free-standing (011) slab of polar orthorhombic (Pca21) ZrO2 with 8 cation layers, polar c axis, 1×2 supercell, 3 F⁻ adsorbed on the positive surface and as many O replaced by F on the negative surface per 76 Å² cell by r2SCAN+rVV10 (remark: not checked against measurements; it may have no barrier to the lower form; only metastable) → effective CN in cation plane 7, counted from the surface toward which the polarization points 6.5, effective CN in cation plane 8, counted from the surface toward which the polarization points 5.3
a free-standing (101) film of 8 cation layers cut from polar orthorhombic (Pca21) Hf0.5Zr0.5O2, polar axis c, Hf and Zr in alternate planes, with 1 × (Cl⁻ added on the positive face and H⁺ added on the negative face) per 37 Å² cell by r2SCAN+rVV10 (remark: not checked against measurements) → effective CN in cation plane 7, counted from the surface toward which the polarization points 6.5, effective CN in cation plane 8, counted from the surface toward which the polarization points 5.0
free-standing (101) slab of polar orthorhombic (Pca21) HfO2 with 8 cation layers, polar axis c, with 1 × (O²⁻ added on the positive face and O²⁻ taken off on the negative face) per 36 Å² cell by r2SCAN+rVV10 (remark: not checked against measurements) → effective CN in cation plane 7, counted from the surface toward which the polarization points 6.2, effective CN in cation plane 8, counted from the surface toward which the polarization points 4.6